Relaxed structures from a DFT study of F on N's site at the perfect basal screw dislocation in GaN (P63mc)

They can include metastable forms and reference structures, such as a clean host or a free molecule. Learned potentials proposed many of the starting structures, and made any amorphous part.

The defect in the dipole's cell (FGa288N287, charge +1, net moment 1 μB), relaxed in r2SCAN:
576
Lattice="16.6421 -15.5336 1.5917 16.5744 15.5336 -1.592 0 0 12.7345" pbc="T T T"
N 23.263 7.47 -0.658
Ga 10.366 8.077 -0.635
Ga 23.25 5.533 -0.536
N 12.207 7.449 -0.48
Ga 21.422 8.106 -0.5
N 21.433 10.054 -0.489
Ga 12.212 10.663 -0.502
N 21.423 4.884 -0.374
Ga 12.222 5.497 -0.417
N 17.74 7.458 -0.4
Ga 15.899 8.09 -0.399
N 15.901 10.041 -0.411
Ga 17.739 10.681 -0.399
N 15.909 4.863 -0.307
Ga 17.742 5.508 -0.311
N 17.733 12.632 -0.33
Ga 15.896 13.266 -0.315
N 12.207 2.263 -0.18
Ga 21.36 2.936 -0.179
N 17.731 2.274 -0.12
Ga 15.896 2.914 -0.137
N 15.931 -0.318 0.142
Ga 17.759 0.327 0.121
N 21.438 -0.324 0.222
Ga 12.241 0.319 0.184
N 3.855 2.275 0.199
Ga 29.707 2.918 0.166
N 17.768 -2.904 0.325
Ga 15.929 -2.267 0.302
Ga 23.238 0.343 0.315
N 12.245 -2.916 0.393
Ga 21.454 -2.276 0.422
N 10.43 -0.321 0.38
Ga 10.413 -2.264 0.537
N 25.958 2.223 0.472
Ga 23.304 -4.855 0.648
N 23.295 -2.895 0.62
Ga 7.611 2.902 0.556
N 7.613 4.851 0.605
N 10.402 -5.497 0.661
Ga 26.027 5.534 0.686
N 27.013 -5.501 0.923
Ga 6.699 -4.84 0.947
N 9.43 7.439 0.942
Ga 24.194 8.112 0.912
N 6.69 -2.888 0.968
Ga 27.021 -2.282 1.03
N 24.212 4.864 1.031
Ga 9.444 5.486 0.96
N 20.499 7.468 1.109
Ga 13.137 8.082 1.119
N 13.14 10.032 1.095
Ga 20.503 10.686 1.119
N 28.854 -2.919 1.178
Ga 4.854 -2.267 1.174
N 27.031 -0.334 1.151
N 9.393 2.249 1.244
Ga 24.184 2.911 1.164
N 13.151 4.858 1.199
Ga 20.492 5.523 1.218
N 14.978 7.452 1.193
Ga 18.658 8.099 1.186
N 18.664 10.048 1.185
Ga 14.979 10.672 1.183
Ga 6.645 0.352 1.315
N 18.662 4.872 1.291
Ga 14.985 5.501 1.27
N 14.977 12.623 1.262
Ga 18.659 13.269 1.269
N 4.836 -0.316 1.384
N 32.527 -0.316 1.424
Ga 28.84 0.316 1.375
N 20.451 2.273 1.439
Ga 13.138 2.911 1.403
Ga 1.144 0.328 1.463
N 14.973 2.27 1.471
Ga 18.631 2.922 1.461
N 14.964 -13.262 1.696
Ga 18.675 -12.612 1.739
N 18.68 -0.32 1.742
Ga 15.001 0.322 1.717
N 13.176 -0.321 1.792
Ga 20.499 0.333 1.765
N 28.802 2.264 1.759
Ga 4.794 2.925 1.831
N 18.694 -10.663 1.904
Ga 15.013 -10.029 1.915
N 15.008 -2.907 1.91
Ga 18.687 -2.27 1.912
N 13.172 -10.673 1.985
Ga 20.532 -10.023 1.992
N 15.004 -8.081 1.991
Ga 18.691 -7.441 2.004
N 18.694 -5.491 1.998
Ga 15.009 -4.855 1.995
N 20.526 -2.907 2.012
Ga 13.17 -2.269 1.958
N 24.282 -0.311 2.018
Ga 9.445 0.322 1.963
N 6.589 2.243 2.019
Ga 26.995 2.928 1.996
N 20.53 -8.075 2.089
Ga 13.169 -7.437 2.065
N 13.17 -5.493 2.08
Ga 20.534 -4.86 2.069
N 9.463 -2.901 2.17
Ga 24.242 -2.264 2.219
N 26.996 4.866 2.21
Ga 6.662 5.484 2.186
N 9.455 -8.064 2.256
Ga 24.234 -7.456 2.293
N 24.24 -5.499 2.258
Ga 9.472 -4.848 2.267
N 7.631 -5.476 2.522
Ga 26.078 -4.867 2.5
Ga 7.64 -2.251 2.55
N 23.265 7.454 2.522
Ga 10.367 8.072 2.546
N 26.067 -2.912 2.577
N 10.39 4.85 2.594
Ga 23.262 5.505 2.63
Ga 26.048 0.319 2.75
N 12.209 7.446 2.703
Ga 21.427 8.102 2.686
N 21.434 10.052 2.696
Ga 12.213 10.658 2.68
N 3.922 -2.897 2.766
Ga 29.783 -2.279 2.795
N 7.686 -0.308 2.758
N 23.187 2.244 2.834
Ga 10.38 2.906 2.834
N 21.427 4.877 2.806
Ga 12.223 5.495 2.767
N 17.74 7.458 2.785
Ga 15.9 8.089 2.786
N 15.903 10.039 2.773
Ga 17.742 10.68 2.786
N 29.786 -0.326 2.943
N 15.907 4.863 2.878
Ga 17.74 5.509 2.876
N 17.74 12.63 2.854
Ga 15.903 13.261 2.868
N 2.075 -0.314 3.03
Ga 3.901 0.34 3.022
Ga 31.613 0.318 3.038
N 12.208 2.264 3.005
Ga 21.389 2.928 2.985
N 17.722 2.273 3.075
Ga 15.89 2.914 3.052
N 17.746 -13.259 3.304
Ga 15.916 -12.618 3.304
N 15.926 -0.318 3.329
Ga 17.752 0.326 3.309
Ga 29.762 2.915 3.348
N 21.443 -0.325 3.4
Ga 12.242 0.319 3.369
N 3.858 2.275 3.381
N 15.934 -10.671 3.489
Ga 17.772 -10.026 3.501
N 17.766 -2.905 3.511
Ga 15.927 -2.267 3.487
Ga 23.249 0.34 3.474
N 25.983 2.243 3.53
N 21.461 -10.658 3.584
Ga 12.255 -10.02 3.606
N 17.768 -8.077 3.589
Ga 15.93 -7.441 3.582
N 15.931 -5.492 3.588
Ga 17.77 -4.855 3.582
N 12.246 -2.913 3.578
Ga 21.455 -2.278 3.602
N 10.43 -0.32 3.565
N 12.238 -8.075 3.663
Ga 21.462 -7.448 3.695
N 21.466 -5.494 3.676
Ga 12.245 -4.856 3.678
Ga 10.413 -2.263 3.721
Ga 7.609 2.903 3.741
Ga 10.401 -7.432 3.829
N 10.404 -5.487 3.848
Ga 23.304 -4.859 3.827
N 23.295 -2.901 3.798
N 7.612 4.853 3.789
Ga 26.047 5.508 3.841
N 23.299 -8.095 3.863
N 27.015 -5.508 4.101
Ga 6.697 -4.835 4.135
Ga 9.444 5.486 4.145
N 9.431 7.44 4.126
Ga 24.199 8.099 4.089
N 6.689 -2.885 4.154
Ga 27.023 -2.283 4.197
N 24.224 4.854 4.206
N 27.044 -0.333 4.318
Ga 24.216 2.905 4.288
N 20.502 7.463 4.292
Ga 13.138 8.078 4.301
N 13.143 10.027 4.276
Ga 20.504 10.684 4.304
N 28.855 -2.925 4.36
Ga 4.852 -2.265 4.359
N 9.392 2.25 4.428
N 13.151 4.858 4.384
Ga 20.5 5.516 4.398
N 14.979 7.45 4.378
Ga 18.661 8.096 4.371
N 18.665 10.046 4.371
Ga 14.982 10.668 4.366
N 14.984 12.618 4.445
Ga 28.857 0.307 4.547
Ga 6.643 0.352 4.5
N 18.668 4.87 4.474
Ga 14.986 5.5 4.456
Ga 18.659 13.268 4.456
N 4.834 -0.315 4.569
N 32.543 -0.322 4.61
Ga 1.155 0.326 4.648
N 20.473 2.271 4.615
Ga 13.139 2.911 4.589
Ga 18.647 2.92 4.643
N 14.974 2.271 4.66
N 15.008 -13.267 4.887
Ga 18.68 -12.612 4.918
N 18.685 -0.319 4.925
Ga 15.001 0.322 4.904
Ga 20.507 0.332 4.945
N 28.826 2.256 4.923
N 13.177 -0.321 4.978
Ga 4.791 2.925 5.016
N 18.695 -10.663 5.086
Ga 15.02 -10.027 5.097
N 15.009 -2.908 5.096
Ga 13.171 -2.269 5.144
Ga 18.688 -2.27 5.095
Ga 9.445 0.323 5.147
Ga 27.007 2.918 5.056
N 13.184 -10.674 5.165
Ga 20.533 -10.024 5.175
N 15.008 -8.079 5.175
Ga 13.171 -7.44 5.247
Ga 18.692 -7.441 5.188
N 18.694 -5.491 5.182
Ga 15.01 -4.856 5.18
N 20.526 -2.908 5.193
N 24.291 -0.322 5.19
N 6.587 2.244 5.204
N 20.531 -8.075 5.273
N 13.171 -5.495 5.264
Ga 20.534 -4.861 5.252
N 9.462 -8.081 5.434
N 24.238 -5.506 5.439
N 9.462 -2.9 5.355
Ga 24.244 -2.275 5.394
N 27.007 4.851 5.379
Ga 6.661 5.485 5.371
Ga 24.233 -7.461 5.475
Ga 9.471 -4.847 5.452
N 7.633 -5.485 5.703
Ga 26.076 -4.881 5.674
N 26.067 -2.93 5.741
Ga 7.639 -2.249 5.735
N 23.27 7.446 5.702
Ga 10.366 8.076 5.731
N 10.39 4.851 5.778
Ga 23.271 5.496 5.802
N 7.685 -0.307 5.942
Ga 26.06 0.307 5.893
N 12.208 7.449 5.888
Ga 21.431 8.096 5.868
N 21.436 10.047 5.88
Ga 12.221 10.648 5.864
N 3.922 -2.899 5.951
Ga 29.793 -2.288 5.972
N 23.208 2.237 6.011
Ga 10.379 2.907 6.019
N 21.437 4.873 5.987
Ga 12.221 5.497 5.951
N 17.741 7.455 5.97
Ga 15.901 8.087 5.97
N 15.902 10.038 5.96
Ga 17.74 10.679 5.97
N 17.734 12.63 6.04
N 29.803 -0.336 6.117
N 15.912 4.862 6.062
Ga 17.746 5.506 6.06
Ga 15.897 13.261 6.057
N 2.073 -0.316 6.221
Ga 3.899 0.34 6.21
Ga 31.627 0.313 6.218
N 12.206 2.264 6.189
Ga 15.902 2.913 6.237
Ga 21.409 2.924 6.163
N 17.741 2.273 6.261
N 17.767 -13.262 6.49
Ga 15.946 -12.618 6.488
N 15.933 -0.317 6.513
Ga 17.762 0.326 6.494
Ga 29.803 2.91 6.5
N 21.451 -0.328 6.581
Ga 12.241 0.319 6.554
Ga 23.255 0.332 6.638
N 26.005 2.24 6.617
N 3.857 2.275 6.57
N 15.939 -10.67 6.674
Ga 17.776 -10.025 6.686
N 17.77 -2.904 6.697
Ga 15.93 -2.267 6.672
N 10.429 -0.321 6.749
N 21.46 -10.658 6.769
Ga 12.262 -10.026 6.783
N 12.241 -8.081 6.846
N 17.77 -8.076 6.774
Ga 15.932 -7.441 6.766
N 15.933 -5.492 6.773
Ga 17.772 -4.854 6.767
N 12.245 -2.916 6.762
Ga 21.455 -2.281 6.782
Ga 21.461 -7.449 6.88
N 21.464 -5.495 6.861
Ga 12.244 -4.861 6.862
Ga 10.413 -2.263 6.905
Ga 7.608 2.903 6.925
N 23.3 -8.093 7.049
Ga 10.403 -7.443 7.008
N 10.404 -5.496 7.03
Ga 23.303 -4.869 7.007
N 23.293 -2.912 6.972
N 7.612 4.853 6.973
Ga 26.047 5.5 7.011
N 27.013 -5.5 7.289
Ga 6.7 -4.841 7.316
N 6.69 -2.889 7.337
Ga 27.04 -2.34 7.344
Ga 9.443 5.487 7.329
N 9.43 7.443 7.31
Ga 24.202 8.094 7.269
N 27.079 -0.392 7.431
N 24.23 4.851 7.386
N 28.871 -2.938 7.54
Ga 4.853 -2.267 7.543
Ga 24.241 2.906 7.456
N 20.504 7.458 7.475
Ga 13.137 8.079 7.488
N 13.14 10.029 7.468
Ga 20.505 10.683 7.486
N 9.391 2.25 7.612
N 13.151 4.859 7.567
Ga 14.986 5.5 7.639
Ga 20.507 5.511 7.58
N 14.978 7.45 7.562
Ga 18.663 8.095 7.553
N 18.666 10.045 7.554
Ga 14.978 10.67 7.552
N 14.97 12.623 7.632
Ga 18.658 13.268 7.64
Ga 28.88 0.284 7.714
Ga 6.643 0.352 7.684
N 18.676 4.866 7.658
N 4.835 -0.317 7.754
N 32.529 -0.321 7.808
Ga 1.145 0.326 7.839
N 14.974 2.27 7.84
N 20.515 2.272 7.809
Ga 13.139 2.912 7.771
Ga 18.671 2.917 7.831
Ga 27.145 2.931 7.997
N 15.035 -13.273 8.062
Ga 18.677 -12.614 8.112
N 18.699 -0.316 8.11
Ga 15.002 0.322 8.086
Ga 20.526 0.331 8.134
N 28.886 2.232 8.073
N 13.178 -0.321 8.16
Ga 4.792 2.925 8.202
N 13.185 -10.681 8.348
N 18.694 -10.664 8.274
Ga 15.022 -10.028 8.282
N 15.008 -2.909 8.278
Ga 13.171 -2.269 8.326
Ga 18.694 -2.267 8.28
Ga 9.444 0.322 8.331
Ga 20.532 -10.025 8.361
N 15.008 -8.081 8.359
Ga 13.17 -7.445 8.43
Ga 18.693 -7.44 8.373
N 13.171 -5.5 8.448
N 18.697 -5.489 8.367
Ga 15.009 -4.857 8.363
Ga 20.537 -4.857 8.438
N 20.535 -2.901 8.382
N 24.274 -0.349 8.376
N 6.587 2.243 8.388
N 20.531 -8.076 8.458
N 9.463 -2.903 8.539
N 9.467 -8.094 8.616
N 24.241 -5.494 8.627
Ga 9.472 -4.85 8.634
Ga 24.218 -2.307 8.575
N 26.993 4.782 8.557
Ga 6.662 5.486 8.555
Ga 24.234 -7.455 8.661
N 7.636 -5.489 8.885
Ga 26.079 -4.867 8.867
N 26.074 -2.895 8.931
Ga 7.64 -2.252 8.918
N 23.269 7.451 8.881
Ga 10.365 8.079 8.916
Ga 26.081 0.005 8.993
N 10.39 4.851 8.961
Ga 23.269 5.504 8.981
Ga 21.43 8.099 9.049
N 3.921 -2.9 9.134
N 7.686 -0.309 9.125
Ga 12.221 5.497 9.134
N 12.206 7.449 9.072
N 15.901 10.041 9.143
N 21.436 10.049 9.063
Ga 12.211 10.659 9.051
Ga 29.776 -2.283 9.166
Ga 10.379 2.908 9.201
N 15.911 4.863 9.244
N 21.443 4.868 9.172
Ga 17.745 5.506 9.24
N 17.741 7.456 9.151
Ga 15.9 8.089 9.153
Ga 17.739 10.68 9.153
N 17.732 12.631 9.222
Ga 15.895 13.265 9.239
N 29.761 -0.327 9.325
F 26.216 1.932 9.344
N 23.335 2.272 9.262
N 2.073 -0.316 9.405
Ga 3.899 0.339 9.393
Ga 31.594 0.319 9.414
N 12.206 2.264 9.371
N 17.736 2.272 9.433
Ga 15.9 2.914 9.415
Ga 21.458 2.92 9.358
N 17.749 -13.262 9.683
Ga 15.92 -12.623 9.692
N 15.934 -0.318 9.694
Ga 12.241 0.319 9.736
Ga 17.762 0.326 9.674
Ga 29.707 2.915 9.737
N 21.481 -0.308 9.77
N 3.855 2.274 9.753
N 15.933 -10.674 9.863
Ga 17.772 -10.027 9.872
Ga 17.772 -4.854 9.95
N 12.245 -2.916 9.944
N 17.77 -2.903 9.878
Ga 15.93 -2.267 9.854
N 10.43 -0.321 9.932
Ga 23.303 0.354 9.863
N 21.461 -10.658 9.954
Ga 12.259 -10.034 9.971
N 12.235 -8.093 10.029
N 17.768 -8.078 9.957
Ga 15.931 -7.441 9.951
N 15.933 -5.493 9.956
N 21.467 -5.493 10.045
Ga 12.244 -4.86 10.044
Ga 21.464 -2.266 9.973
Ga 21.462 -7.448 10.064
Ga 10.413 -2.264 10.088
Ga 7.609 2.903 10.108
N 23.3 -8.092 10.232
Ga 10.399 -7.443 10.191
N 10.404 -5.498 10.213
Ga 23.304 -4.862 10.202
N 23.299 -2.903 10.175
N 7.613 4.853 10.157
Ga 26.039 5.483 10.209
N 27.01 -5.497 10.474
Ga 6.701 -4.844 10.499
N 6.691 -2.891 10.52
Ga 9.444 5.487 10.512
N 9.43 7.442 10.494
Ga 24.201 8.089 10.453
Ga 27.018 -2.3 10.591
N 24.198 4.907 10.586
N 13.138 10.033 10.647
N 28.848 -2.92 10.732
Ga 4.854 -2.268 10.725
N 26.986 -0.322 10.684
N 13.151 4.859 10.75
N 14.977 7.452 10.744
N 20.503 7.462 10.656
Ga 13.136 8.082 10.671
Ga 18.661 8.096 10.735
N 18.665 10.046 10.737
Ga 14.975 10.675 10.734
Ga 20.503 10.686 10.668
N 9.392 2.25 10.795
N 18.671 4.87 10.839
Ga 14.985 5.501 10.821
Ga 20.503 5.515 10.76
N 14.968 12.628 10.813
Ga 18.658 13.269 10.821
N 4.836 -0.317 10.936
Ga 28.8 0.328 10.916
Ga 6.644 0.352 10.866
Ga 24.141 2.982 10.859
N 32.526 -0.318 10.984
Ga 1.142 0.328 11.019
N 14.973 2.27 11.02
N 20.489 2.277 10.972
Ga 13.139 2.912 10.953
Ga 18.655 2.92 11.001
N 14.967 -13.265 11.267
Ga 18.675 -12.613 11.296
N 13.177 -0.322 11.343
N 18.696 -0.315 11.289
Ga 15.002 0.322 11.268
Ga 20.521 0.337 11.31
N 28.671 2.285 11.295
Ga 4.792 2.925 11.384
N 13.169 -10.678 11.542
N 18.694 -10.663 11.457
Ga 15.013 -10.031 11.467
Ga 20.532 -10.024 11.544
N 15.003 -8.083 11.541
N 18.696 -5.49 11.549
Ga 15.008 -4.856 11.546
N 15.008 -2.908 11.461
Ga 13.171 -2.27 11.509
Ga 18.692 -2.267 11.462
Ga 9.445 0.322 11.514
N 20.531 -8.075 11.641
Ga 13.168 -7.442 11.612
Ga 18.692 -7.44 11.556
N 13.17 -5.497 11.628
Ga 20.536 -4.857 11.62
N 20.532 -2.902 11.56
N 24.275 -0.3 11.587
N 6.588 2.243 11.571
N 9.463 -2.903 11.721
Ga 26.87 3.006 11.68
Ga 6.662 5.485 11.738
N 9.467 -8.101 11.791
Ga 24.233 -7.456 11.846
N 24.239 -5.498 11.813
Ga 9.471 -4.85 11.817
Ga 24.238 -2.262 11.776
N 26.988 4.916 11.789
N 7.635 -5.492 12.069
Ga 26.075 -4.869 12.056
N 26.063 -2.91 12.135
Ga 7.64 -2.251 12.1
N 10.39 4.85 12.144
N 3.921 -2.898 12.316
Ga 29.775 -2.268 12.348
N 7.686 -0.308 12.308
Ga 26.029 0.307 12.328
N 23.148 2.253 12.447
Ga 10.38 2.907 12.384
N 29.756 -0.308 12.486
N 2.073 -0.314 12.584
Ga 3.899 0.34 12.575
Ga 31.593 0.322 12.587
N 17.742 -13.26 12.861
Ga 15.913 -12.618 12.866
N 15.931 -10.67 13.044
N 21.461 -10.658 13.137
Ga 17.77 -10.026 13.054
N 17.767 -8.077 13.14
Ga 15.928 -7.442 13.134
N 15.931 -5.493 13.139
Ga 17.77 -4.855 13.132
Ga 12.258 -10.012 13.16
N 12.239 -8.072 13.213
Ga 21.462 -7.446 13.247
N 21.467 -5.491 13.227
Ga 12.242 -4.861 13.227
N 23.299 -8.093 13.416
Ga 10.396 -7.446 13.374
